Calculated properties

| crystal | symmetry | theory | remark | formation energy [eV per atom] |
|---|---|---|---|---|
| ZrSrGe2O7 | C2 | optB88-vdW | doubtful: it includes the strain energy of another functional's geometry | -2.59 |